an M-phase (P21/c) ZrO$_2$ ($\bar{1}$01) film with 8 layers of metal ions and vacuum on both sides (O → 2 F substitution, 1 per 35 Å² on each side) was studied in one-shot HSE06 on r2SCAN+rVV10 orbitals and geometries (remark: this method missed its lab check; the k-mesh can miss a band edge), where its ionisation energy (from the bulk band edge, mean of both faces) equals 9.34 eV.
a free-standing (-101) film of 8 cation layers cut from monoclinic (P21/c) HfO2 (with 3 HCl taken up on each face per 35 Å² cell) was studied in one-shot HSE06 on r2SCAN+rVV10 orbitals and geometries (remark: not checked against measurements; some molecules are loosely bound and turn easily; sensitive to the arrangement of H; the k-mesh can miss a band edge), where its ionisation energy (mean of both faces) equals 8.64 eV, its electron affinity (mean of both faces) equals 2.85 eV and its calculated band gap (counting any surface states) equals 5.78 eV.